Computed values

According to PBE0, ScMoO4 [No. 60] has a largest site-resolved magnetic moment of 0.51 μB, a volume magnetization μ_0M of 0.00 T and a ferromagnetic stabilization energy relative to the lowest competing magnetic order of -1 meV per magnetic atom.
According to r²SCAN+rVV10, Ba3Si2B6O16 [No. 2] has a calculated E_g of 6.24 eV.